According to linear response in PBEsol, Sr₃Al₂Si₄ (P-3m1) has an electron-phonon coupling strength of 0.63.
At the linear response in PBEsol level, ZrTc₂Sn (Fm-3m) shows an electron-phonon coupling strength of 0.55.
According to linear response in PBEsol, TiAl3-type TaGa₃ has an electron-phonon coupling strength of 0.17.
At the linear response in PBEsol level, NbTcSb (F-43m) shows an electron-phonon coupling strength of 1.18.
At the linear response in PBEsol level, PdIn (Pm-3m) shows an electron-phonon coupling strength of 0.53.
According to linear response in PBEsol, La₃NiPd₄ (P-6) has an electron-phonon coupling strength of 0.30.
At the linear response in PBEsol level, Zr₆CuBi₂ (P-62m) shows an electron-phonon coupling strength of 0.37.
At the linear response in PBEsol level, CaRh₆SiP₃ (P-6m2) shows an electron-phonon coupling strength of 0.35.
According to linear response in PBEsol, Li₃Cu₂Be (C2/m) has an electron-phonon coupling strength of 0.41.
According to linear response in PBEsol, Pt₅InP (P4/mmm) has an electron-phonon coupling strength of 0.15.
According to linear response in PBEsol, ThCoBN (P4/nmm) has an electron-phonon coupling strength of 0.32.
According to linear response in PBEsol, Ti₃MoC₄ (R-3m) has an electron-phonon coupling strength of 0.68.
At the linear response in r2SCAN level, ScBe₂P₂ (P-3m1) shows an electron-phonon coupling strength of 0.32.
At the linear response in PBEsol level, Pt7Al (P4/mmm) shows an electron-phonon coupling strength of 0.49.
At the linear response in PBEsol level, Ti₂TcPd (Fm-3m) shows an electron-phonon coupling strength of 0.39.
At the linear response in r2SCAN level, HgIn (R-3m) shows an electron-phonon coupling strength of 1.39.
According to linear response in PBEsol, LaTh₂Sb₃ (P-3m1) has an electron-phonon coupling strength of 0.25.
According to linear response in PBEsol, Sc₂TcRh (Fm-3m) has an electron-phonon coupling strength of 0.44.
According to linear response in PBEsol, Zr₂MoPd (P4/mmm) has an electron-phonon coupling strength of 0.42.
According to linear response in PBEsol, AcAu₅In (I-4m2) has an electron-phonon coupling strength of 0.50.
According to linear response in r2SCAN, Ag₃Ga (Pmmn) has an electron-phonon coupling strength of 0.49.
According to linear response in PBEsol, CaRh2P2 (I4/mmm) has an electron-phonon coupling strength of 0.49.
According to linear response in r2SCAN, Zr₂TcH₂ (I4/mmm) has an electron-phonon coupling strength of 0.39.
According to linear response in PBEsol, CeRuSn (C2/m) has an electron-phonon coupling strength of 0.21.